Simulation summary

r²SCAN gives V4MnFe (C2/m, No. 12) a number of 3d electrons per vanadium atom in filled states of 4.0, a mean energy of the filled vanadium 3d states measured from the Fermi level of -1.77 eV, a number of 3d electrons per manganese atom in filled states of 5.9, a mean energy of the filled manganese 3d states measured from the Fermi level of -2.24 eV, a number of 3d electrons per iron atom in filled states of 6.8 and a mean energy of the filled iron 3d states measured from the Fermi level of -2.69 eV.
r²SCAN predicts that Pt2AgIn2 (P4/mbm, No. 127) has a resistivity–mean free path product along the worst axis of 16.7 ×10⁻¹⁶ Ω m².
r2SCAN+rVV10 gives C3H10N9NaO5 (Pc, No. 7) a number of 1s electrons per hydrogen atom in filled states of 0.4 and a centre of gravity of the occupied H 1s states with respect to the top of the valence band of -6.74 eV.
r²SCAN gives Ti6PdSb2 (P-62m) a number of 3d electrons per titanium atom in filled states of 3.0, a mean energy of the filled titanium 3d states measured from the Fermi level of -1.44 eV, a number of 4d electrons per palladium atom in filled states of 9.0, a mean energy of the filled palladium 4d states measured from the Fermi level of -4.43 eV, a number of 5s electrons per antimony atom in filled states of 1.5 and a mean energy of the filled antimony 5s states measured from the Fermi level of -10.48 eV.
r2SCAN+rVV10 predicts that C20H12FeN8Pd (P-1) has a second-order elastic constant C24 of -1.5 GPa, a second-order elastic constant C25 of 4.9 GPa, a second-order elastic constant C26 of -1.3 GPa, a second-order elastic constant C34 of -5.1 GPa, a second-order elastic constant C35 of 5.2 GPa and a second-order elastic constant C36 of -4.3 GPa.
r2SCAN+rVV10 gives HgBeTe2 (Cm, No. 8) a rigidity modulus of 23.7 GPa, a Young modulus of 61.5 GPa, a Poisson's ratio of 0.30, a density of 6.93 g/cm^3, a bulk modulus of 50.6 GPa and an elastic anisotropy (universal index) of 0.63.
r²SCAN gives C14 ScRu2 a principal component of the electric field gradient at the scandium site of 0.13 ×10²¹ V/m², an EFG asymmetry (Sc) of 0.00, a Sc quadrupolar coupling constant C_Q (absolute value) of 0.673 MHz and a Sc NQR frequency ν_NQR (highest line) of 0.144 MHz.
r²SCAN gives Sc2MgIr4Al (P4/mmm) a 400–700 nm absorption cross section per volume of a sphere in water in the small-particle limit of 19 μm²/μm³ and a 700–1350 nm absorption cross section per volume of a sphere in water in the small-particle limit of 5.0 μm²/μm³.
r2SCAN+rVV10 predicts that Na2PuZr2Se6 (C2/m, No. 12) has a Zr quadrupolar coupling constant C_Q (absolute value) of 6.75 MHz and a Zr NQR frequency ν_NQR (highest line) of 1.90 MHz.
r²SCAN gives Rb3CaHg2F9 (P-3m1, No. 164) a calculated energy gap of 2.7 eV.
r²SCAN predicts that Sr2AlTiS5 (Cmc21) has an E_hull of 40 meV per atom, a cohesive energy of 4.86 eV/atom and a density of 3.39 g/cm^3.
r2SCAN+rVV10 predicts that Ca4Ag3Bi8 (P-4m2, No. 115) has a number of 4d electrons per silver atom in filled states of 9.8, a mean energy of the filled silver 4d states measured from the Fermi level of -5.00 eV, a number of 6s electrons per bismuth atom in filled states of 1.9, a mean energy of the filled bismuth 6s states measured from the Fermi level of -10.81 eV, a number of 6p electrons per bismuth atom in filled states of 3.8 and a mean energy of the filled bismuth 6p states measured from the Fermi level of -2.29 eV.
r²SCAN predicts that VMo4Ir5 (P4/mmm) has a d_NN(V–Ir) of 2.66 Å, a shortest Ir–Ir bond length of 2.75 Å and a shortest Mo–Mo bond length of 2.75 Å.
r²SCAN gives Ca3Cd2In (Cmmm, No. 65) a hyperbolic bandwidth of 0.00 eV and an interband ε_2 averaged over 800–2500 nm of 12.
r²SCAN predicts that HfZr2NiRh2In3 (Amm2, No. 38) has a 400–700 nm absorption cross section per volume of a sphere in water in the small-particle limit of 11 μm²/μm³ and a 700–1350 nm absorption cross section per volume of a sphere in water in the small-particle limit of 4.0 μm²/μm³.
HSE06 gives C8H13CdCl2N5O4 (P-1) a calculated energy gap of 4.5 eV.
r²SCAN gives Ba4MgIn3 (P4/mmm) a number of 5p electrons per barium atom in filled states of 6.0, a mean energy of the filled barium 5p states measured from the Fermi level of -14.06 eV, a number of 5s electrons per indium atom in filled states of 1.7, a mean energy of the filled indium 5s states measured from the Fermi level of -4.92 eV, a number of 5p electrons per indium atom in filled states of 2.8 and a mean energy of the filled indium 5p states measured from the Fermi level of -0.90 eV.
r²SCAN predicts that Mg5Au2Ge (Pbam) has a resistivity–mean free path product along the worst axis of 21.9 ×10⁻¹⁶ Ω m².
r²SCAN gives ErWB4 (Pbam) (remark: 4f levels left out) a dE_g/dP of -6.0 meV/GPa, a calculated slope of E_g versus the natural logarithm of volume of 1.42 eV, a calculated derivative of the smallest direct gap with respect to ln V of 0.73 eV and a bulk modulus of 235 GPa.
r²SCAN predicts that VCrFeSi (F-43m) has a lightness in the CIE L*a*b* color space of 82, a CIELAB red-green coordinate a* of -3, a CIELAB b* (+ yellow, − blue) of -1 and a CIELAB chroma C* of 3.
r²SCAN predicts that Hf2RhIrBi2 (Pm) has a r2SCAN-calculated gap in the absence of spin-orbit effects of 0.14 eV.
r²SCAN gives Pd5Sn (C2/m, No. 12) an ε′(633 nm) of -8.9 and an imaginary part of the relative permittivity at 633 nm of 19.
r²SCAN gives Ca3IrZn (P2_1/c, No. 14) a ΔH_f of -0.3 eV/atom.
r²SCAN predicts that Ca6Mg2O (Fm-3m, No. 225) has a ΔH_f of -0.7 eV/atom.